Calculated properties

| Compound | Space group | Theory | Formation energy [eV/atom] |
|---|---|---|---|
| B20 CrGe | P2₁3 | PBEsol | 0.0 |
| RaOs2O6 | P-31m | r²SCAN | -1.6 |